Simulation summary

LaPdAl3 (I4mm) by r2SCAN -> interband imaginary permittivity ε″ at 0.5 eV 54, interband imaginary permittivity ε″ at 0.75 eV 53, interband imaginary permittivity ε″ at 1 eV 32, interband imaginary permittivity ε″ at 1.25 eV 22, interband imaginary permittivity ε″ at 1.5 eV 27, interband imaginary permittivity ε″ at 2 eV 19
Rh<sub>4</sub>Sn<sub>3</sub>Si (Pm) by r2SCAN -> interband imaginary permittivity ε″ at 0.5 eV 27, interband imaginary permittivity ε″ at 0.75 eV 14, interband imaginary permittivity ε″ at 1 eV 15, interband imaginary permittivity ε″ at 1.25 eV 24, interband imaginary permittivity ε″ at 1.5 eV 21, interband imaginary permittivity ε″ at 2 eV 17